Calculated properties

With HSE06, we obtain for Ag₂SnS₂Te [Cmc2₁] (under uniaxial strain of +1% in the [100] direction) a volume of 27.6 Å³ per atom. With PBEsol+DMFT, we obtain for SnZrVTe₆ [Cm] a largest lasting moment of a d shell in the paramagnet of 1.509 μB, a largest instantaneous moment of a d shell of 2.307 μB and a mass enhancement of the quasiparticles of 1.849. Calculations on CaHfPb2O6 [P4mm] (on the lattice of BaHfPb2O6) with PBEsol yield a calculated smallest direct gap of 1.660 eV. With HSE06, we obtain for Mg₈TiSi₃O₁₆ [Pm] a calculated band gap of 6.47 eV. With PBEsol, we obtain for PbRuO3 [Pnma] (at 2 GPa) a volume of 11.9 Å³ per atom. With PBEsol, we obtain for Nb₂WVS₈ [Cmmm] a volume of 18.6 Å³ per atom. Calculations on Bi₂SbTe₃ [P3̄m1] with HSE06 yield a calculated band gap of 0.00 eV. Calculations on Zr₅Te₄ [I4/m] (ε_biax = +1.6% in the (001) plane, all other strains zero) with rSCAN yield a density of states within about 0.2 eV of the Fermi level of 0.633 states/eV per atom.